DFT results

Formula & System & Theory & Remark & Result \\
\hline
β-Si₃N₄(0001) with 6.0 OH/nm² and 6.0 NH/nm² & reaction C3H9OSi* + H* → C3H10OSi at a full inhibitor layer of (dimethylamino)trimethylsilane (bound by SiMe3(NMe2) + H* → SiC3H9* + C2H7N; 2.0 per nm²), 1.50 nm² cell & transition-state theory on HSE06-D3(BJ)//r²SCAN+rVV10 & r2SCAN+rVV10 missed its lab check on layers' densities and losses; no saddle was found; the product isn't quite the equation's; the slab has a lower form & log10(net TOF / s⁻¹) at 150 °C, without competing reactions -33.0; log10(net TOF / s⁻¹) at 250 °C, without competing reactions -23.0; log10(net TOF / s⁻¹) at 350 °C, without competing reactions -16.3; log10(net TOF / s⁻¹) at 450 °C, without competing reactions -11.4 \\
amorphous SiO2 with 4.1 Si-CH3 per nm² & reaction MoCl5 → MoCl4* + Cl* (opening one of the surface's Si-O bonds), 1.45 nm² cell, gas at 10 Pa & transition-state theory on r²SCAN+rVV10 & this method missed its lab check on sticking probabilities; may include the release of crowding strain; one patch of a glass that a learned potential made; the product can fall back, so it assumes a further step that takes 1 s; the slab may have a lower form; with estimated vibrations & log10(net TOF / s⁻¹) at 150 °C, without competing reactions -27.5; log10(net TOF / s⁻¹) at 250 °C, without competing reactions -24.6; log10(net TOF / s⁻¹) at 350 °C, without competing reactions -22.7; log10(net TOF / s⁻¹) at 450 °C, without competing reactions -21.2 \\
bare TiN(100) & reaction [C4H12NSi]* + Mo(NMe2)4 → NMe2* + [C4H12NSi]Mo(NMe2)3* (Mo(NMe2)4 = tetrakis(dimethylamido)molybdenum) at a full inhibitor layer of bis(dimethylamino)dimethylsilane (bound by SiMe2(NMe2)2 → SiC4H12N* + C2H6N*; 1.1 per nm²), less one molecule per cell,, 1.78 nm² cell, gas at 10 Pa & transition-state theory on r²SCAN+rVV10 & not checked against measurements; from a constrained structure, not a true saddle; the final products' energy is unknown; with estimated vibrations & log10(net TOF / s⁻¹) at 150 °C, without competing reactions -61.5; log10(net TOF / s⁻¹) at 250 °C, without competing reactions -47.2; log10(net TOF / s⁻¹) at 350 °C, without competing reactions -37.5 \\
Mo (110), bare & reaction Hf(NMe2)4 → C8H23HfN4* + H* (by C-H scission; Hf(NMe2)4 = tetrakis(dimethylamido)hafnium) at a full inhibitor layer of bis(dimethylamino)dimethylsilane (bound by SiMe2(NMe2)2 → SiC6H17N2* + ½ H2; 2.0 per nm²), 1.54 nm² cell, gas at 10 Pa & transition-state theory on rev-vdW-DF2//r²SCAN+rVV10 & not checked against measurements; a product has no bond to the surface, and might desorb; an unconfirmed saddle; assumes that the H is carried off; the inhibitors move aside, over an unknown barrier; with estimated vibrations & log10(net TOF / s⁻¹) at 150 °C, without competing reactions -18.5; log10(net TOF / s⁻¹) at 250 °C, without competing reactions -16.1; log10(net TOF / s⁻¹) at 350 °C, without competing reactions -14.5 \\
Ru (0001), bare & reaction [C2H3O2]* + Ru(dmpd)2 → dmpd* + [C2H3O2]Ru(dmpd)* (Ru(dmpd)2 = bis(2,4-dimethylpentadienyl)ruthenium) at a full inhibitor layer of acetic acid (bound by AcOH → C2H3O2* + ½ H2; 7.6 per nm²), less one molecule per cell,, 1.57 nm² cell, gas at 10 Pa & transition-state theory on r²SCAN+rVV10 & not checked against measurements; from a constrained structure, not a true saddle; the final products' energy is unknown; with estimated vibrations & log10(net TOF / s⁻¹) at 150 °C, without competing reactions -57.3; log10(net TOF / s⁻¹) at 250 °C, without competing reactions -46.9; log10(net TOF / s⁻¹) at 350 °C, without competing reactions -39.8 \\
amorphous HfO₂ surface with an OH density of 6.7 nm⁻² & reaction O-[C4H12NSi]* + HfCl4 → O-HfCl3* + [C4H12NSi]Cl at a full inhibitor layer of bis(dimethylamino)dimethylsilane (bound by SiMe2(NMe2)2 + H* → SiC4H12N* + C2H7N; 1.7 per nm²), 1.19 nm² cell, gas at 10 Pa & transition-state theory on optB88-vdW//r²SCAN+rVV10 & not checked against measurements; an unconfirmed saddle; one patch of a glass that a learned potential made; with estimated vibrations & log10(net TOF / s⁻¹) at 150 °C, without competing reactions -22.1; log10(net TOF / s⁻¹) at 250 °C, without competing reactions -15.3; log10(net TOF / s⁻¹) at 350 °C, without competing reactions -10.8 \\
hydroxylated wurtzite ZnO(0001) (5.6 bridging OH/nm²) & reaction O-H* + SiMe3(NMe2) → O-SiMe3* + HNMe2 (SiMe3(NMe2) = (dimethylamino)trimethylsilane), 1.08 nm² cell, gas at 10 Pa & transition-state theory on HSE06-D3(BJ)//r²SCAN+rVV10 & r2SCAN+rVV10 missed its lab check on sticking probabilities; a lower path may exist; includes a rearrangement of the surface; the polar slab has an unscreened field; with estimated vibrations & log10(net TOF / s⁻¹) at 150 °C, without competing reactions -3.3; log10(net TOF / s⁻¹) at 250 °C, without competing reactions -3.3; log10(net TOF / s⁻¹) at 350 °C, without competing reactions -3.3; log10(net TOF / s⁻¹) at 450 °C, without competing reactions -3.3 \\
hydroxylated monoclinic ZrO₂(1̄11) facet bearing 4.5 bridging OH groups per square nanometer & reaction MoOCl4 → MoOCl3* + Cl*, 1.33 nm² cell, gas at 10 Pa & transition-state theory on rev-vdW-DF2//r²SCAN+rVV10 & this method missed its lab check on sticking probabilities; includes a rearrangement of the surface; other bonds change too; the product can fall back, so it assumes a further step that takes 1 s; with estimated vibrations & log10(net TOF / s⁻¹) at 150 °C, without competing reactions 2.0; log10(net TOF / s⁻¹) at 250 °C, without competing reactions 1.6; log10(net TOF / s⁻¹) at 350 °C, without competing reactions 1.3; log10(net TOF / s⁻¹) at 450 °C, without competing reactions 0.2 \\
amorphous TiO₂ surface with an OH density of 4.1 nm⁻² & reaction [C2H5O]* + Hf(NMe2)4 → NMe2* + [C2H5O]Hf(NMe2)3 (Hf(NMe2)4 = tetrakis(dimethylamido)hafnium) at a full inhibitor layer of ethanol (bound by EtOH + OH* → C2H5O* + H2O; 4.1 per nm²), 1.46 nm² cell, gas at 10 Pa & transition-state theory on optB88-vdW//r²SCAN+rVV10 & not checked against measurements; no saddle was found; one patch of a glass that a learned potential made; the adsorbed product is only the whole precursor, with a bridging ligand; the products lie above the transition state; with estimated vibrations & log10(net TOF / s⁻¹) at 150 °C, without competing reactions 2.4; log10(net TOF / s⁻¹) at 250 °C, without competing reactions 3.7; log10(net TOF / s⁻¹) at 350 °C, without competing reactions 3.6 \\
Cu (111), bare & reaction RuCp2 → C10H9Ru* + H* (by C-H scission; RuCp2 = bis(cyclopentadienyl)ruthenium) at a full inhibitor layer of 3-hexyne (bound by hexyne → C6H9* + ½ H2; 2.7 per nm²), 1.48 nm² cell, gas at 10 Pa & transition-state theory on r²SCAN+rVV10 & not checked against measurements; an unconfirmed saddle; assumes that the H is carried off; the inhibitors move aside, over an unknown barrier; with estimated vibrations & log10(net TOF / s⁻¹) at 150 °C, without competing reactions -14.4; log10(net TOF / s⁻¹) at 250 °C, without competing reactions -11.6; log10(net TOF / s⁻¹) at 350 °C, without competing reactions -9.7 \\
amorphous Al₂O₃ surface with an OH density of 7.2 nm⁻² & reaction MoOCl4 → MoOCl3* + Cl*, 1.11 nm² cell, gas at 10 Pa & transition-state theory on HSE06-D3(BJ)//r²SCAN+rVV10 & r2SCAN+rVV10 missed its lab check on sticking probabilities; includes a surface proton's move; one patch of a glass that a learned potential made; the product can fall back, so it assumes a further step that takes 1 s; the saddle may be that of another motion; the slab has a lower form; with estimated vibrations & log10(net TOF / s⁻¹) at 150 °C, without competing reactions -2.5; log10(net TOF / s⁻¹) at 250 °C, without competing reactions -1.8; log10(net TOF / s⁻¹) at 350 °C, without competing reactions -2.3; log10(net TOF / s⁻¹) at 450 °C, without competing reactions -3.8 \\
W (110), bare & reaction Hf(NEtMe)4 → Hf(NEtMe)3* + NEtMe* (Hf(NEtMe)4 = tetrakis(ethylmethylamido)hafnium) at a full inhibitor layer of 3-hexyne (bound by hexyne → C6H9* + ½ H2; 3.4 per nm²), 1.48 nm² cell, gas at 10 Pa & transition-state theory on optB88-vdW//r²SCAN+rVV10 & not checked against measurements; from a constrained structure, not a true saddle; the final products' energy is unknown; with estimated vibrations & log10(net TOF / s⁻¹) at 150 °C, without competing reactions -63.8; log10(net TOF / s⁻¹) at 250 °C, without competing reactions -53.0; log10(net TOF / s⁻¹) at 350 °C, without competing reactions -45.6 \\
amorphous WO3 with 4.1 OH per nm² (a model of tungsten's native oxide) & reaction O-H* + Hf(NMe2)4 → O-Hf(NMe2)3* + HNMe2 (Hf(NMe2)4 = tetrakis(dimethylamido)hafnium) at a full inhibitor layer of acetic acid (bound by AcOH + OH* → C2H3O2* + H2O; 3.4 per nm²), less one molecule per cell,, 1.46 nm² cell, gas at 10 Pa & transition-state theory on HSE06-D3(BJ)//r²SCAN+rVV10 & not checked against measurements; from a constrained structure, not a true saddle; its electronic state is in doubt; may be too low, as electrons probably enter the slab's coarsely sampled conduction band; one patch of a glass that a learned potential made; the constraint may raise the top; with estimated vibrations & log10(net TOF / s⁻¹) at 150 °C, without competing reactions -2.0; log10(net TOF / s⁻¹) at 250 °C, without competing reactions -2.6; log10(net TOF / s⁻¹) at 350 °C, without competing reactions -3.0 \\
pristine NiSi(010) in the Pnma setting, where b is the smallest lattice parameter & reaction BuSH → C4H9S* + H* (by C-H scission; BuSH = butanethiol), 1.13 nm² cell, gas at 10 Pa & transition-state theory on r²SCAN+rVV10 & this method missed its lab check on sticking probabilities; assumes that the H is carried off; the slab has a lower form; with estimated vibrations & log10(net TOF / s⁻¹) at 150 °C, without competing reactions 0.7; log10(net TOF / s⁻¹) at 250 °C, without competing reactions 2.0; log10(net TOF / s⁻¹) at 350 °C, without competing reactions 1.6; log10(net TOF / s⁻¹) at 450 °C, without competing reactions 1.3 \\
Si(100)-(2×1), with one H on each dimer atom & reaction Si-H* + Ge2H6 → Si-GeH3* + GeH4, 1.18 nm² cell, gas at 10 Pa & transition-state theory on HSE06-D3(BJ)//r²SCAN+rVV10 & r2SCAN+rVV10 missed its lab check on sticking probabilities; an upper limit; with estimated vibrations & log10(net TOF / s⁻¹) at 150 °C, without competing reactions -21.8; log10(net TOF / s⁻¹) at 250 °C, without competing reactions -17.4; log10(net TOF / s⁻¹) at 350 °C, without competing reactions -14.5; log10(net TOF / s⁻¹) at 450 °C, without competing reactions -12.3 \\
bare C54-phase TiSi₂(001) & reaction MoCl5 → MoCl4* + Cl* at a full inhibitor layer of butanal (bound by butanal → C4H7O* + H*; 3.8 per nm²), less one molecule per cell,, 1.57 nm² cell, gas at 10 Pa & transition-state theory on rev-vdW-DF2//r²SCAN+rVV10 & not checked against measurements; an unconfirmed saddle; other bonds change too; the inhibitors move aside, over an unknown barrier; the slab has a lower form; with estimated vibrations & log10(net TOF / s⁻¹) at 250 °C, without competing reactions 4.1; log10(net TOF / s⁻¹) at 400 °C, without competing reactions 4.1; log10(net TOF / s⁻¹) at 550 °C, without competing reactions 4.0 \\
Cu₂O(100) with bridging OH at an areal density of 5.6/nm², standing in for copper's native oxide & reaction Mo(MeCp)(CO)2(NO) → Mo(CO)2(NO)* + MeCp* (Mo(MeCp)(CO)2(NO) = dicarbonyl(methylcyclopentadienyl)(nitrosyl)molybdenum), 1.43 nm² cell, gas at 10 Pa & transition-state theory on HSE06-D3(BJ)//r²SCAN+rVV10 & r2SCAN+rVV10 missed its lab check on sticking probabilities; the product can fall back, so it assumes a further step that takes 1 s; with estimated vibrations & log10(net TOF / s⁻¹) at 150 °C, without competing reactions -21.4; log10(net TOF / s⁻¹) at 250 °C, without competing reactions -20.2; log10(net TOF / s⁻¹) at 350 °C, without competing reactions -19.3; log10(net TOF / s⁻¹) at 450 °C, without competing reactions -18.7 \\
amorphous Ta₂O₅ surface with an OH density of 4.7 nm⁻² & reaction O-H* + HfCl4 → O-HfCl3* + HCl at a full inhibitor layer of (dimethylamino)trimethylsilane (bound by SiMe3(NMe2) + H* → SiC3H9* + C2H7N; 3.9 per nm²), less one molecule per cell,, 1.27 nm² cell, gas at 10 Pa & transition-state theory on HSE06-D3(BJ)//r²SCAN+rVV10 & not checked against measurements; one patch of a glass that a learned potential made; the slab has a lower form; with estimated vibrations & log10(net TOF / s⁻¹) at 150 °C, without competing reactions -0.7; log10(net TOF / s⁻¹) at 250 °C, without competing reactions -0.6; log10(net TOF / s⁻¹) at 350 °C, without competing reactions -0.6 \\
wurtzite CoO(0001) with 5.7 bridging OH per nm² (a model of cobalt's native oxide) & reaction OH* + AcOH → OAc* + H2O (AcOH = acetic acid), 1.40 nm² cell, gas at 10 Pa & transition-state theory on rev-vdW-DF2//r²SCAN+rVV10 & this method missed its lab check on sticking probabilities; an upper limit; no saddle was found; this method nearly closes the oxide's gap; with estimated vibrations & log10(net TOF / s⁻¹) at 150 °C, without competing reactions 4.5; log10(net TOF / s⁻¹) at 250 °C, without competing reactions 4.5; log10(net TOF / s⁻¹) at 350 °C, without competing reactions 4.4; log10(net TOF / s⁻¹) at 450 °C, without competing reactions 4.4 \\